## Si(100)-(2×1), with one F on each dimer atom, I atom (in H2ISi; bonded to Si) of reacted SiH2I2 (split into FH2ISi (with F from the slab, with no bond to the surface) and I (on Si)), coverage 0.85 per nm²
r2SCAN on r2SCAN+rVV10 geometries results
remark: other products may be lower
initial-state Bader charge of I (no core hole): -0.54 e
atoms-in-molecules (AIM) charge on I with the core vacancy present and its charge counted: 0.16 e
Bader electrons gained by the adsorbate upon core-hole creation (overestimates the charge transfer): 0.14

## amorphous HfO$_2$ surface at a coverage of 6.7 OH per nm², I atom (bonded to Hf of the surface; accepting an H bond from O) of reacted SiI4 (split into I3Si (on O) and I (on Hf)), at a coverage of 0.84/nm²
r2SCAN on r2SCAN+rVV10 geometries results
remark: one small patch, and a learned potential made the glass; other products may be lower
initial-state Bader charge of I (no core hole): -0.69 e
atoms-in-molecules (AIM) charge on I with the core vacancy present and its charge counted: 0.03 e
Bader electrons gained by the adsorbate upon core-hole creation (overestimates the charge transfer): 0.19

## clean, distorted cubic TaN(100) surface, I atom (bonded to Hf, and to Ta of the surface; one of 4 alike) of intact adsorbed HfI4, at a coverage of 0.65/nm²
r2SCAN on r2SCAN+rVV10 geometries results
remark: the thin slab distorts; the surface is metastable, as it has a lower form
initial-state Bader charge of I (no core hole): -0.57 e
atoms-in-molecules (AIM) charge on I with the core vacancy present and its charge counted: -0.05 e
Bader electrons gained by the adsorbate upon core-hole creation (overestimates the charge transfer): 0.67

## (OH + H)/Si$_{0.5}$Ge$_{0.5}$(100) (Si–OH and Ge–H on each dimer, alternate sides of the row), I atom (in H2ISi; bonded to Si; accepting an H bond from O) of reacted SiH2I2 (split into H2ISi (on Ge) and I (on Si)), at a coverage of 0.82/nm²
r2SCAN on r2SCAN+rVV10 geometries results
remark: one random arrangement of the alloy; other products may be lower
initial-state Bader charge of I (no core hole): -0.56 e
atoms-in-molecules (AIM) charge on I with the core vacancy present and its charge counted: 0.10 e
Bader electrons gained by the adsorbate upon core-hole creation (overestimates the charge transfer): 0.39